Computed values

## Bi1 Sc1 Zr2 (Cmcm, orthorhombic)
DFT (r2SCAN) results
density of states within about 0.2 eV of the Fermi level: 0.902 states/eV per atom

## Fe1 Ni5 P1 (P4/mmm, tetragonal)
PBEsol+DMFT results
largest lasting moment of a d shell in the paramagnet: 2.711 μB
largest instantaneous moment of a d shell: 2.877 μB

## Bi2 Na1 (Fd-3m, cubic), K incorporated on the Na sublattice, doped with 25% potassium
PBEsol+D3(BJ) results
remark: doubtful
density of states within about 0.4 eV of the Fermi level: 0.386 states/eV per atom

## Nb1 Ti3 (Amm2, orthorhombic), (010)-oriented surface, 7.9 Å thick film
DFT (PBEsol) results
surface energy: 2.03 J/m2